First-principles data

We ran RPBE on the stacking fault on (1 1 0) with displacement vector 1/4[1 -1 1] in C11b MoSi2 (remark: not checked against measurements) and found that its stacking fault energy is 0.286 J/m².